According to r²SCAN+U, FeP₃O₁₁ (C2/c, No. 15) (T/K = 300) has a median group velocity v_g of the heat carriers in the direction of maximum thermal conductivity of 2.4 km s⁻¹ and a median phonon lifetime (heat-carrying modes, κ_max direction) of 11 ps.